{"compound": "SrHfO3", "space_group": "Pnma", "system": "(010) surface, ending in O over Hf, from the bulk band edges", "method": "DFT (r2SCAN)", "ionization potential [eV]": 6.07}
{"compound": "BaBi6O4(PO4)4", "space_group": "P-1", "system": "(1-10) surface, ending in Bi over O, from the bulk band edges", "method": "hybrid DFT (HSE06)", "ionization potential [eV]": 7.11}
{"compound": "Sr4FeSbO8", "space_group": "Cmmm", "system": "(110) surface, ending in half a plane of Fe over Sr, from the bulk band edges", "method": "r²SCAN+U", "ionization potential [eV]": 3.77}
{"compound": "RuAsTe", "space_group": "P2_1/c, No. 14", "system": "(001) face, top layer Te, then As, from the bulk band edges", "method": "DFT (r2SCAN)", "ionization potential [eV]": 5.13}
{"compound": "Mg4W2O9", "space_group": "C2/c, No. 15", "system": "(100) face, top layer Mg2O, then 2 O and W2O2, from the bulk band edges", "method": "r²SCAN+U", "ionization potential [eV]": 3.33}
{"compound": "Sr8Bi4OF2", "space_group": "I4/mmm, No. 139", "system": "(103) face, top layer Sr, then F, from the bulk band edges", "method": "r²SCAN+rVV10", "ionization potential [eV]": 2.50}
{"compound": "BaTe3 (barium tritelluride)", "space_group": "P-42_1m, No. 113", "system": "(110) face, top layer a half layer of Ba, then Te, from the bulk band edges", "method": "hybrid DFT (HSE06)", "ionization potential [eV]": 3.62}
{"compound": "rock-salt CrN", "space_group": "Fm-3m", "system": "(210) surface, ending in CrN over CrN, from the bulk band edges", "method": "DFT (r2SCAN)", "ionization potential [eV]": 4.20}
{"compound": "CrH16C8O2Br2", "space_group": "P-1, No. 2", "system": "(001) face, top layer a half layer of H, then a half layer of H and C, from the bulk band edges", "method": "hybrid DFT (HSE06)", "ionization potential [eV]": 4.05}
{"compound": "NH4AgMoS4", "space_group": "I-4", "system": "(100) surface, ending in S over S and H, from the bulk band edges", "method": "hybrid DFT (HSE06)", "ionization potential [eV]": 6.45}
{"compound": "BaYAuTeSe2", "space_group": "Cmcm, No. 63", "system": "(130) face, top layer Au, then Ba, from the bulk band edges", "method": "r²SCAN+rVV10", "ionization potential [eV]": 3.86}
{"compound": "AuGa5Te8", "space_group": "C2, No. 5", "system": "(100) face, top layer a half layer of Te, then Ga, from the bulk band edges", "method": "r²SCAN+rVV10", "ionization potential [eV]": 4.97}
{"compound": "scheelite-type SrZnF4", "system": "(101) face, top layer F, then Zn, from the bulk band edges", "method": "DFT (r2SCAN)", "ionization potential [eV]": 8.71}
{"compound": "Zn4P6N12Se", "space_group": "I-43m, No. 217", "system": "(110) face, top layer a half layer of P, then 2 N, from the bulk band edges", "method": "hybrid DFT (HSE06)", "ionization potential [eV]": 7.87}
{"compound": "RbVO(PO4) (rubidium vanadyl phosphate)", "space_group": "P2_12_12_1, No. 19", "system": "(010) face, top layer O, then P, 2 O and O, from the bulk band edges", "method": "r²SCAN+U", "ionization potential [eV]": 7.44}
{"compound": "Mg3Nb2O8", "space_group": "C2/m, No. 12", "system": "(111) face, top layer a half layer of O, then a half layer of O and Mg, from the bulk band edges", "method": "hybrid DFT (HSE06)", "ionization potential [eV]": 9.26}
{"compound": "SrIrTeO6", "space_group": "P312, No. 149", "system": "(10-10) face, top layer SrO2, then Ir, from the bulk band edges", "method": "DFT (r2SCAN)", "ionization potential [eV]": 3.84}
{"compound": "Zn5Te4Se", "space_group": "P3m1, No. 156", "system": "(11-20) face, top layer Zn5Te4Se, then Zn5Te4Se, from the bulk band edges", "method": "hybrid DFT (HSE06)", "ionization potential [eV]": 5.47}
{"compound": "CsAuCl4 (cesium tetrachloroaurate)", "space_group": "C2/c, No. 15", "system": "(10-1) face, top layer Cl, then Cl and CsAu, from the bulk band edges", "method": "hybrid DFT (HSE06)", "ionization potential [eV]": 8.02}
{"compound": "CuZn2AlS4", "space_group": "I-42m, No. 121", "system": "(101) face, top layer a half layer of Cu, then S, from the bulk band edges", "method": "DFT (r2SCAN)", "ionization potential [eV]": 5.66}
{"compound": "spurrite Ca5Si2O8(CO3)", "system": "(010) face, top layer a half layer of Ca4O2, then CaO2, CaO4, O2C, SiO, Ca2Si2O2, SiO, O2C, CaO4, CaO2, Ca4O2 and CaO2, from the bulk band edges", "method": "DFT (r2SCAN)", "ionization potential [eV]": 5.07}
{"compound": "Cu3NbTe3Se", "space_group": "R3m", "system": "(10-11) surface, ending in half a plane of Cu over 2 Te, from the bulk band edges", "method": "hybrid DFT (HSE06)", "ionization potential [eV]": 4.57}
{"compound": "TiSnS3", "space_group": "Pnma, No. 62", "system": "(100) face, top layer Sn, then S, S, Ti and S, from the bulk band edges", "method": "hybrid DFT (HSE06)", "ionization potential [eV]": 4.88}
{"compound": "YAB (YAB)", "system": "(10-11) face, top layer O, then O and B, from the bulk band edges", "method": "hybrid DFT (HSE06)", "ionization potential [eV]": 8.60}
{"compound": "BaNb2O6 (barium metaniobate)", "space_group": "Pbam, No. 55", "system": "(100) face, top layer O, then O and O, from the bulk band edges", "method": "hybrid DFT (HSE06)", "ionization potential [eV]": 7.21}
{"compound": "chalcopyrite cadmium silicon arsenide", "space_group": "I-42d, No. 122", "system": "(101) face, top layer a half layer of As, then Cd, from the bulk band edges", "method": "DFT (r2SCAN)", "ionization potential [eV]": 4.74}
{"compound": "LiMnFeF6", "space_group": "P321, No. 150", "system": "(11-20) face, top layer a half layer of F, then Li, from the bulk band edges", "method": "hybrid DFT (HSE06)", "ionization potential [eV]": 7.80}
{"compound": "Fe2TiSi", "space_group": "Fm-3m", "system": "(111) surface, ending in Fe over Si, from the bulk band edges", "method": "hybrid DFT (HSE06)", "ionization potential [eV]": 4.13}
{"compound": "NiGaCr4Se8", "space_group": "F-43m, No. 216", "system": "(111) face, top layer Ga, then 4 Se, from the bulk band edges", "method": "DFT (r2SCAN)", "ionization potential [eV]": 5.95}
{"compound": "BaCuScSe3", "space_group": "Cmcm, No. 63", "system": "(011) face, top layer Cu, then 2 Se, from the bulk band edges", "method": "hybrid DFT (HSE06)", "ionization potential [eV]": 5.43}
{"compound": "CsFe2Se3", "space_group": "Cmcm, No. 63", "system": "(110) face, top layer Se, then Cs, from the bulk band edges", "method": "r²SCAN+rVV10", "ionization potential [eV]": 4.54}
{"compound": "SrRuO3 (SRO)", "space_group": "C2/m, No. 12", "system": "(100) face, top layer O, then Sr, from the bulk band edges", "method": "hybrid DFT (HSE06)", "ionization potential [eV]": 4.98}